## Ti10CuSb5 (C2), neutral Cu-on-Ti antisite (Cu_Ti) (6-fold site), supercell size: 32 atoms, reference: pure elements
MACE-MPA-0 (machine-learned potential) results
E_f: 1.22 eV